DFT results

diamond (carbon), Zr(C) defect, electrically neutral by PBEsol (partly with r2SCAN force constants) + T-matrix (remark: not checked against measurements; from a small supercell, whose images affect the defect strongly) → first (lowest) phonon-scattering resonance frequency, from phase shifts, whether sharp or broad 5.6 THz
diamond-cubic germanium, Siᵢ defect, electrically neutral by PBEsol (partly with r2SCAN force constants) + T-matrix (remark: not checked against measurements; from a small supercell, whose images affect the defect strongly; the host's gap nearly or wholly closes in this functional) → first (lowest) phonon-scattering resonance frequency, from phase shifts, whether sharp or broad 1.6 THz